First-principles data

Q: What does DFT-r2SCAN give for a Ga atom (bonded to 4 O; 3.21 Å from the defect) at an O vacancy (charge +2; the missing O was bonded to 1 In and 2 Ga; nearest metals Ga at 2.0 Å, In at 2.6 Å, Zn at 2.8 Å, Ga at 2.8 Å and Ga at 3.2 Å) in InGaZnO4 (amorphous, low density, 5.24 g/cm³) (remark: such values missed their lab check; a learned potential made the glass; includes a lasting rearrangement of the glass)?
A: The quadrupole coupling C_Q of ⁷¹Ga is 8.1 MHz and the field-gradient asymmetry η is 0.67.

Q: What does ωB97M-V/C-PCM//B3LYP-D4 give for aqueous-phase oxidation of the silicon–hydrogen bond in SiH(OH)2-H by peroxyacetic acid (3 extra explicit H2O, [etchant] = 1 M, multistep oxidation pathway) (remark: this method missed its lab check; the change with temperature is unreliable)?
A: The log10 of the Eyring rate per bond in s⁻¹ (80 °C, 1 mol/L of etchant) is -4.5.

Q: What does rev-vdW-DF2 give for the band of the symmetric Ge-H stretch of GeH2 bonded to two Ge (one mode per cell) at the reacting site after the step Ge2H6(g) → Ge2H5* + H* (at neighbouring atoms of two dimers in one row (bare Si and bare Ge)) on clean Si(001)-(2×1) surface (2.4 nm² per periodic cell) (remark: the product may have lower forms)?
A: The harmonic wavenumber is 2033 cm-1.

Q: What does HSE06 at r2SCAN's lattice give for P on Si's site next to interstitial F in zinc-blende SiGe in F-43m (an ordered alloy, charge 0, Cs symmetry, local vibrational mode: the 3rd highest of 7, in a phonon gap) (remark: its lab check passed, but had no case like this)?
A: The harmonic wavenumber (64-site cell, one k-point) is 337 cm-1.